Crystal, Symmetry, Case, Functional, Remark, Result
extra Co atom in densified amorphous SiO2, -, "charge q = +3, EF − E_VBM = Eg/2, mean of the per-cell minimum-energy sites", r2SCAN, not checked against measurements; the glass is a bond-switching model; charge or spin leaves the guest in some cells, solution energy relative to bulk Co 7.61 eV; incorporation energy relative to an isolated Co atom 2.98 eV
"substrate-free ZrO2 film with a thickness of 5 cation layers, cut parallel to the (111) plane of the polar Pca21 crystal", -, "polar axis [001], HCl-covered surfaces (1 HCl/46 Å² each)", r2SCAN+rVV10, not checked against measurements; it may have no barrier to the lower form; sensitive to the arrangement of H; only metastable, "vacuum level offset ΔE_vac (positive polar face minus negative polar face) -1.35 eV; ionisation energy change ΔIE from the bare film (bulk band-edge reference, two-face average) 0.77 eV"
F-terminated Si0.5Ge0.5(100)-(2×1) with one F per dimer atom, -, "etch step F2(g) → F (on a further Ge) + F (on the site's neighbour Si and a further Ge), with the surface's Si-Ge parted (the first reaction of F2 near the Si-Si back bond of (*Si)2SiF2; once the site has reacted with 1 F2), near the site: one Si that starts bonded to Si at 2.33, Ge at 2.39, Ge at 2.39 and Ge at 2.40 Å, 1.22 nm² cell", r2SCAN+rVV10, one random arrangement of the alloy, "ZPE(TS) − ZPE(adsorbed reactant) -0.02 eV; ZPE(TS) − ZPE(separated reactants) 0.00 eV; ZPE correction to the reactant adsorption energy 0.02 eV; ΔZPE of reaction, from isolated reactants to product 0.04 eV"
amorphous In-Ga oxide (In:Ga = 1:5), -, "Ga atom (bonded to 4 O and 1 H; to 5 O without the defect; 1.78 Å from the defect) at an O vacancy holding one H (charge +1; as H on metal; the missing O was bonded to 3 Ga; nearest metals Ga at 1.7 Å, Ga at 2.1 Å, Ga at 2.2 Å, Ga at 3.4 Å and Ga at 3.6 Å)", r2SCAN, "such values missed their lab check; a learned potential made the glass; the structure isn't a minimum in HSE06; the sign means little, as η is near 1", ⁷¹Ga C_Q 30.8 MHz; asymmetry parameter η of the electric field gradient tensor 0.91
rhombohedral bismuth telluride, -, silicon-on-bismuth substitution (SiBi), HSE06, -, "shortest Si–Te separation, defect charge +1 2.57 Å; silicon displacement from the lattice site in the +1 charge state 0.77 Å; shortest Si–Te separation, defect charge -1 2.76 Å; silicon displacement from the lattice site in the -1 charge state 0.06 Å"
ordered GeSe0.25S0.75, "P-1, no. 2", "gold-on-germanium substitution (AuGe), ordered alloy, Wyckoff position 2i with 2 S and 1 Se neighbors at an average distance of 2.48 Å", HSE06, -, "shortest Au–Ge separation, defect charge -3 2.52 Å; gold displacement from the lattice site in the -3 charge state 0.62 Å"
amorphous Ga-Zn oxide (Ga:Zn = 2:1), -, "O atom (of a hydroxyl; neighbours Zn at 1.91 Å (which has 4 O), Zn at 1.95 Å (4 O), Zn at 2.07 Å (4 O); H at 1.017 Å; 1.02 Å from the defect) at interstitial H (charge +1; as a hydroxyl; nearest metals Zn at 2.2 Å, Zn at 2.4 Å, Zn at 2.5 Å, Ga at 2.7 Å and Zn at 2.9 Å), 1 eV broadening, energy scale calibrated to ZnO's measured peak", r2SCAN with half a core hole, not checked against measurements; a learned potential made the glass, "O K-edge XANES peak height (absolute cross section, peak 1 of 2) 0.75 Mb; peak absorption cross section at the oxygen K edge (2nd peak out of 2) 1.81 Mb"
Lu-doped tetragonal (P42/nmc) HfO2 with Lu on 6.25% of cation sites and compensating vacancies on 1.56% of O sites, -, "coherent with the (001) plane of the polar phase at +2% biaxial strain, in its own most stable orientation, one SQS supercell (Hf30Lu2O63)", PBEsol, "not checked against measurements; the tetragonal cell is distorted, and is tetragonal only on average", "pseudocubic lattice parameter, shortest axis 5.070 Å; middle pseudocubic lattice parameter 5.129 Å; maximum pseudocubic lattice parameter 5.340 Å"
zirconium silicate (ZrSiO4), "I41/amd, no. 141", "yttrium-on-zirconium substitution (YZr), charge 0, spin 1/2, about C1 symmetry, nucleus: Zr with 8 O at 2.06 to 2.31 Å, 2.13 Å from the atom with the most spin", r2SCAN on HSE06 geometries, the defect's images may have set the spin's place; the isotropic part lacks core polarization; in a test radical the isotropic part was over 25% off the all-electron value, axial hyperfine parameter b of ⁹¹Zr (defined by A∥ = a + 2b) 0.49 MHz
low-density amorphous InGaZnO4 (5.24 g/cm³) with one O atom replaced by F, -, "3-fold O site, pre-defect distances 1.80/1.87 Å to Ga and 1.95 Å to Zn", r2SCAN, a learned potential made the glass; not checked against measurements; one site in one model; may include the glass's own relaxation, "Fermi level, counted upwards from the conduction band minimum, at which the ion takes two electrons and parts into a neutral O vacancy and a distant ion (charge +1) 0.45 eV"
HfS2 (P-3m1) with 11.1% of the Hf sites occupied by Nb (1.7×10²¹ cm⁻³), -, "non-SOC calculation, bulk layered phase, ordered array of charge-neutral dopants, undoped lattice constants from r2SCAN+rVV10", HSE06 on r2SCAN+rVV10 geometries, not checked against measurements, computed band gap of the pristine host 1.851 eV
monoclinic HfO2, P21/c, "W on Hf's site next to a vacancy of O, charge -1, spin 3/2, on the O site with 3 Hf at a mean 2.08 Å, about C1 symmetry, nucleus: O with 1 W at 2.13 Å and 3 Hf at 2.13 to 2.21 Å, 2.13 Å from the atom with the most spin", HSE06, -, principal component of A(¹⁷O) with the smallest absolute value 2.99 MHz; ¹⁷O principal hyperfine coupling constant (middle by magnitude) -4.63 MHz; ¹⁷O HFC principal value Aii (greatest in magnitude) -5.15 MHz; core contribution to the ¹⁷O Fermi contact term 2.67 MHz
MoOCl4 + CH3CH2OH → MoO(CH3CH2O)Cl3 + HCl (gas-phase protonolysis), -, -, PW6B95-D3(BJ)//ωB97X-D3(BJ), the same calculation in ωB97M-V missed its lab check on transition metals' reaction enthalpies, ΔH_rxn at 298 K -36.6 kJ mol⁻¹
"hydroxylated α-Al2O3(0001) (5.1 terminal OH/nm², 5.1 bridging OH/nm²)", -, "N atom (in C4H13N2Si; bonded to 2 C and Si; accepting an H bond from O) of the adsorbed product of the step O-H* + SiH(NMe2)3 → O-SiH(NMe2)2* + HNMe2, coverage = 0.73/nm2", r2SCAN ΔSCF on r2SCAN+rVV10 geometries, "its lab check passed, but had no case like this; the product may have lower forms", "N 1s BE (vs. E_vac of the adsorbate-free surface, one-point calibration to experiment) 403.97 eV"
"bare Pd(111) following fluorine adsorption, 3.8 × 10¹⁴ cm⁻² F added", -, A = 0.79 nm² per surface cell, RPBE//r2SCAN+rVV10, its electronic state is in doubt; r2SCAN+rVV10 missed its lab check on level shifts; r2SCAN+rVV10's magnetism here may be an artefact, work function (WF) 5.90 eV; change in surface work function compared with the surface before modification 0.88 eV
borosilicate glass with an atomic ratio B:Si = 4:15 (modeled as Si30B8O72), -, "reaction B-O + HCl → B-Cl + H-O of one molecule with one B-O bond, at one B–O bond, 1.36 Å long, picked to give a low transition state, the attacked B bound to 3 O and the leaving O bound to 1 B and 1 Si at 138° to the bond, taken at the TS", r2SCAN+rVV10, the glass is a bond-switching model; the attacked bond doesn't fully break, Bader charge on B at the site of attack 2.38 e; QTAIM charge of the leaving O atom -1.56 e; net Bader charge on the reacting molecule's Cl -0.63 e; partial charge (Bader) on the transferred H 0.61 e